DFT results

triclinic W2Al3Ge (P1) by r2SCAN → formation enthalpy -0.09 eV atom⁻¹
K3AuSn4 (Pmmn) by r2SCAN+rVV10 → largest principal value of the r2SCAN BTE lattice thermal conductivity tensor at 300 K 1.22 W/m·K